First-principles data

PbCd₅Cl₁₂ (C2/m) was studied in r2SCAN+rVV10, where its band centre from the valence band top (filled shells, Cl 3p) equals -1.99 eV.

Within r2SCAN+rVV10, FrCdCmSe₃ (Cmcm) is found to have a band centre from the valence band top (filled shells, Se 4p) of -1.58 eV.

Ag₈Sb₅As₃S₁₆ (P1) was studied in r²SCAN, where its band centre from the valence band top (filled shells, As 4s) equals -10.71 eV, its electrons per atom (filled shells, As 4p) equals 2.8, its electrons per atom (filled shells, S 3p) equals 4.6 and its band centre from the valence band top (filled shells, S 3p) equals -3.19 eV.

Ag₃TeS₃I (R3m) was studied in r2SCAN+rVV10, where its band centre from the valence band top (filled shells, S 3p) equals -3.06 eV, its electrons per atom (filled shells, I 5p) equals 5.5 and its band centre from the valence band top (filled shells, I 5p) equals -1.78 eV.

Within r²SCAN, RhSbS₃ (Pnma) is found to have a band centre from the valence band top (filled shells, S 3p) of -3.67 eV.

Within r2SCAN+rVV10, Sr₂SnTe₂S₂ (P2₁/m) is found to have a band centre from the valence band top (filled shells, Te 5p) of -1.98 eV, an electrons per atom (filled shells, S 3p) of 5.0 and a band centre from the valence band top (filled shells, S 3p) of -2.93 eV.

Within r2SCAN+rVV10, AgSbCl₆ (C2/m) is found to have a band centre from the valence band top (filled shells, Cl 3p) of -2.70 eV.

Within r2SCAN+U, Cs2UBr6 (Fm-3m) is found to have a band centre from the valence band top (filled shells, Br 4p) of -1.87 eV.

Cs₂InSn₂Br₇ (I4/mmm) was studied in r2SCAN+rVV10, where its band centre from the valence band top (filled shells, Sn 5s) equals -6.03 eV, its electrons per atom (filled shells, Sn 5p) equals 1.6, its electrons per atom (filled shells, Br 4p) equals 5.5 and its band centre from the valence band top (filled shells, Br 4p) equals -3.42 eV.

SrPbMnCl₆ (P-31c) was studied in r2SCAN+U+rVV10, where its band centre from the valence band top (filled shells, Cl 3p) equals -2.11 eV.

Within r2SCAN+rVV10, Cs2LiAmI6 (Fm-3m) is found to have a band centre from the valence band top (filled shells, I 5p) of -1.64 eV.

CeAuI₅ (C2/c) was studied in r2SCAN+rVV10, where its band centre from the valence band top (filled shells, I 5p) equals -1.58 eV.

Within r2SCAN+rVV10, CsLiPu₂S₄ (Cmcm) is found to have a band centre from the valence band top (filled shells, S 3p) of -3.08 eV.

KLi₂AcCl₆ (R3) was studied in r2SCAN+rVV10, where its band centre from the valence band top (filled shells, Cl 3p) equals -1.25 eV.

Within r²SCAN, Al₂AsP (P-4m2) is found to have a band centre from the valence band top (filled shells, P 3p) of -2.67 eV.

Within r2SCAN+rVV10, K₃CmAs₂S₈ (C2/c) is found to have a band centre from the valence band top (filled shells, As 4s) of -12.89 eV, an electrons per atom (filled shells, As 4p) of 2.7, an electrons per atom (filled shells, S 3p) of 4.7 and a band centre from the valence band top (filled shells, S 3p) of -1.92 eV.